Calculated properties

* orthorhombic copper(I) dicyanamide (#63): PBEsol+D3(BJ) calculated bandgap 3.22 eV
* trigonal Ag2LuYTe4 (#164), SL with (m, n) = (2, 2): B1WC calculated bandgap 1.30 eV